Calculated properties

Calculations on the Si1 Zr2 (101) surface (space group I4/mcm) (4.1 Å slab) with GGA-PBEsol yield an average nearest-neighbour interatomic distance of 2.683 Å, a slab thickness between the outermost nuclei of 2.580 Å and a smallest interatomic separation of 2.571 Å.
With GGA-PBE, we obtain for the Ge2 Si1 Sn1 (11-20) surface (space group R3m) (d_slab = 4.2 Å, hydrogen termination) a slab thickness between the outermost non-H nuclei of 2.172 Å and a minimum interatomic distance excluding H atoms of 2.411 Å.
Calculations on a two-dimensional crystal of Pt1 Se1 Te1 (space group P3m1) (thickness of 4 layers) with r²SCAN+D3(BJ)-ATM yield a cleavage energy of 0.48 J/m2.
With GGA-PBE, we obtain for Ga4P3As (space group R-3m) a unit-cell edge length a of 7.861 Å and a unit-cell edge length c of 19.50 Å.
With LDA, we obtain for VBC (space group P-6m2) an average DOS within approximately ±0.4 eV of the Fermi level of 0.640 states/eV per atom.
Calculations on the (110) surface of AlSb (space group F-43m) (10.9 Å film) with HSE yield a conduction band minimum below the vacuum level of 4.18 eV. Experiment gives the (110) surface of AlSb (F-43m) an electron affinity of 3.65 eV (single crystal, (110) face, photoelectric threshold minus gap).
With GGA-PBE, we obtain for O3 Sn1 Zn1 (space group C2/m) (remark: doubtful) an average high-frequency dielectric constant of 5.089.
With GGA-PBEsol, we obtain for the Cu1 Sc1 Se2 (110) surface (space group I-42d) (8.0 Å slab) a conduction band minimum below the vacuum level of 5.00 eV.
Calculations on the F1 Ta1 V1 (010) surface (space group Cm) (4.6 Å slab) with GGA-PBEsol yield an average DOS within approximately ±0.2 eV of the Fermi level of 0.498 states/eV per atom.
With LDA, we obtain for a two-dimensional crystal of S4 Sn1 V1 a near-E_F spin polarization of 24.92 % and a maximum atom-resolved spin moment of 0.439 Bohr magnetons.
With LDA, we obtain for a two-dimensional crystal of Se2 Sn1 a unit-cell edge length a of 3.770 Å, an average nearest-neighbour interatomic distance of 2.689 Å, a thickness d from the bottommost to the topmost atom of 3.157 Å and an average distance from Se to its 3 nearest neighbors of 2.689 Å.
Calculations on Nb1 Re2 Sc1 Ta2 (space group Cm) with RPBE (remark: doubtful: it includes the strain energy of another functional's geometry) yield an energy of mixing ΔE_mix (reference states: ScNb3Re2 and ScTa3Re2, both in space group Cm) of 6.446 meV/atom.
With GGA-PBE, we obtain for Ge1 Hf4 O16 Si2 Sn1 (space group P-4m2) a computed VBM–CBM gap of 3.73 eV.
With GGA-PBE, we obtain for the face-centered cubic Ru (001) surface (3.8 Å slab) (remark: doubtful: it includes the strain energy of another functional's geometry) a surface energy per unit area of 2.98 J/m2.
Calculations on the C4 K1 Y1 (010) surface (space group C2/m) (5.8 Å slab) with GGA-PBE yield a conduction band minimum below the vacuum level of 3.12 eV.
With PET-OMat-S (machine-learned potential), we obtain for a neutral Co antisite on the Ni site (Co_Ni) (site 2 of 2) in Co1 Ni4 Si10 (space group Immm) (relative to the pure elements, supercell of 30 atoms) a formation enthalpy of -0.50 eV.
With r²SCAN+rVV10, we obtain for Mo3 S4 Se1 Te1 (space group Cm) a hole eff. mass (directional harmonic avg.) of 0.908 m_0.
Calculations on the (11-20) surface of MgHgZnTe3 (space group P3m1) (4.5 Å film) with PET-OMat-S (machine-learned potential) yield a surface energy per unit area of 0.16 J/m2.
Calculations on rock-salt LaP with GGA-PBE yield an E_f of -1.60 eV/atom. In experiments on LaP (Fm-3m), the formation enthalpy is -72.2 kcal/mol (NaCl type).
Calculations on the (11-20) surface of InGaS3 (space group R3c) (12.7 Å film) with r²SCAN (remark: doubtful: the cells may differ in a second way, such as a distortion that only some of them made, so their differences needn't come from the stated change) yield a conduction band minimum below the vacuum level of 5.10 eV.
Calculations on the (111) surface of antifluorite K2Se (space group Fm-3m) (8.6 Å film) with PBE+D3 yield a conduction band minimum below the vacuum level of 1.25 eV.
With r²SCAN, we obtain for the Al4 P3 Sb1 (11-20) surface (space group R3m) (9.9 Å slab) a conduction band minimum below the vacuum level of 4.61 eV.
With GGA-PBEsol, we obtain for Cu1 Pd1 Sn8 (space group C222) a cell volume per atom of 23.4 Å³/atom.
With PET-OMat-S (machine-learned potential), we obtain for the rock-salt GaN (001) surface (space group Fm-3m) (12.8 Å slab) a surface energy per unit area of 0.78 J/m2.